Computed values

[r2SCAN on HSE06 geometries] sapphire (aluminum(III) oxide), complex formed by magnesium substituting for aluminum and an aluminum-site vacancy (Mg(Al)–V(Al)), charge -1, spin 1/2, about C1 symmetry, nucleus: Al with 6 O at 1.82 to 1.99 Å, 1.92 Å from the atom with the most spin (remark: the ground state is unsure): ²⁷Al quadrupolar coupling constant = 3.25 MHz, spin-up minus spin-down electron count in the atom's Voronoi cell = -0.006 electrons